DFT results

| Crystal | Space group | System | Theory | Remark | Result |
|---|---|---|---|---|---|
| Si1 Y2 Zn5 | P2$_{1}$/m | aluminum atom occupying a zinc lattice site (3-fold site), 1 in 20 | r2SCAN | - | density of states within about 0.4 eV of the Fermi energy 0.308 states/eV per atom |
| Cu4 In3 Sb2 Sn3 | Cm | - | HSE06 | - | calculated E$_{g}$ 0.00 eV |
| In7 Te10 | R32 | germanium atom occupying an indium lattice site (site 3 of 3), 1 in 14 | HSE06 | - | calculated largest E$_{g}$ near the Fermi energy 0.515 eV; calculated energy gap between occupied and unoccupied states 0.311 eV; net magnetic moment of the simulation cell (spin only) 1 μB; largest on-site spin moment 0.132 μB |
| Ni2 Ti3 W1(1 0 1) slab | P4/mmm | 11.7 Å film | r2SCAN | - | density of states within about 0.2 eV of the Fermi energy 1.126 states/eV per atom |
| Ir1 Mn1 Nb1 Ru1(1 1 0) slab | F$\bar{4}$3m | 4.4 Å film | r2SCAN | - | density of states within about 0.2 eV of the Fermi energy 0.826 states/eV per atom; spin polarization around the Fermi energy 12.13 %; largest on-site spin moment 4.187 μB |
| NP-LaPdSn(0 0 1) slab | - | 7.9 Å film | HSE06 | - | work function 2.93 eV |
| As1 Bi2 P1 Sc4 | P2/m | neutral bismuth-on-arsenic antisite, 32-atom cell | HSE06 | - | density of states within about 0.4 eV of the Fermi energy 0.194 states/eV per atom |
| HfW3N2 | P4mm | C substituting for N (next to 4 Hf and 2 W), 1 in 8 | AM05 | - | density of states within about 0.4 eV of the Fermi energy 0.352 states/eV per atom |
| Ga4 S2 Se1 Te1 | Pm | nanosheet, 3 layers | LDA | doubtful | ionization energy 5.17 eV |
| Au3 Ca3 Mg2 | P6$_{3}$/mcm | neutral gold-on-magnesium antisite, 32-atom cell | r²SCAN-L | - | density of states within about 0.4 eV of the Fermi energy 0.527 states/eV per atom |
| Ba1 Si2 Zn2 | I4/mmm | neutral silicon-on-zinc antisite, 25-atom cell | PBEsol | - | density of states within about 0.4 eV of the Fermi energy 0.259 states/eV per atom |
| P4 Si1 Sn1 Zn2 | I$\bar{4}$ | arsenic atom occupying a phosphorus lattice site, 1 in 16 | r2SCAN | - | substitution energy 0.17 eV |